Computed values

When α-silver aluminate (ISPIN = 1) is calculated with DFT-r2SCAN, the heat of formation is -2.18 eV atom⁻¹.